DFT results

formula & space group & system & method & remark & result & experimental value \\
\hline
Ge$_{4}$TaTi & #22 & - & DFT (PBE) & - & density 8.833 g/cm³; mean distance to the nearest neighbour 2.647 Å; lattice constant a 5.062 Å; lattice constant b 8.699 Å; lattice constant c 8.868 Å; mean distance from the Ta site to its 10 nearest neighbours 2.813 Å & - \\
GeTi & #166 & - & DFT (PBE) & - & density 6.085 g/cm³; mean distance to the nearest neighbour 2.757 Å; lattice constant a 2.964 Å; lattice constant c 12.97 Å; mean distance from the Ge site to its 12 nearest neighbours 2.860 Å & GeTi (orthorhombic, Pmm2): density = 5.86 g/cm³ \\
AgTi$_{3}$ & #221 & - & DFT (PBEsol) & - & density 6.370 g/cm³; mean distance to the nearest neighbour 2.851 Å; lattice constant a 4.032 Å; mean distance from the Ti site to its 12 nearest neighbours 2.851 Å & - \\
rock salt GeTe & - & - & DFT (PBEsol) & - & density 6.488 g/cm³; mean distance to the nearest neighbour 2.948 Å; lattice constant a 5.896 Å; mean distance from the Te site to its 6 nearest neighbours 2.948 Å & density = 6.16 g/cm³ (cubic, 298 K), a = 6.01 Å (β, rock-salt, high-temperature phase, stable above 630-700 K) \\
Re2SSe3 & P3m1 & - & PBE+D3(BJ) & - & density 9.673 g/cm³; mean distance to the nearest neighbour 2.480 Å; lattice constant a 3.172 Å; lattice constant c 12.64 Å; mean distance from the Re site to its 6 nearest neighbours 2.500 Å & - \\
CoCuNb$_{6}$ & #200 & -1.6% [001] uniaxial strain & DFT (r2SCAN) & - & density 8.711 g/cm³; mean distance to the nearest neighbour 2.574 Å; shortest distance from Nb to its first shell of neighbours 2.466 Å; longest distance from Nb to its first shell of neighbours 3.110 Å; mean transverse strain 0.363 % & - \\
WCu & P4/mmm & - & DFT (PBE) & doubtful & density 14.64 g/cm³ & - \\
CrMnSe$_{2}$ & #123 & - & DFT (PBE) & - & density 5.703 g/cm³; mean distance to the nearest neighbour 2.677 Å; lattice constant a 3.786 Å; lattice constant c 5.381 Å; mean distance from the Se site to its 6 nearest neighbours 2.682 Å & - \\
AlGa$_{6}$N$_{8}$Y & #12 & - & DFT (r2SCAN) & - & density 6.694 g/cm³; mean distance to the nearest neighbour 2.041 Å; lattice constant a 9.444 Å; lattice constant b 4.444 Å; lattice constant c 8.560 Å; β of the conventional cell 116.8 ° & - \\
Al$_{5}$NiRh$_{4}$ & #83 & - & DFT (PBEsol) & - & density 7.796 g/cm³; mean distance to the nearest neighbour 2.537 Å; lattice constant a 6.605 Å; lattice constant c 2.954 Å; mean distance from the Ni site to its 8 nearest neighbours 2.514 Å & - \\
Hf$_{3}$O$_{8}$Si & #65 & Pmmm atomic arrangement & DFT (r2SCAN) & - & density 8.578 g/cm³; mean distance to the nearest neighbour 1.915 Å; lattice constant a 6.579 Å; lattice constant b 6.589 Å; lattice constant c 6.177 Å & - \\
Al$_{2}$PSb & #160 & - & DFT (PBE) & - & density 3.401 g/cm³; mean distance to the nearest neighbour 2.468 Å; lattice constant a 4.140 Å; lattice constant c 20.40 Å; mean distance from the Al site to its 4 nearest neighbours 2.544 Å & - \\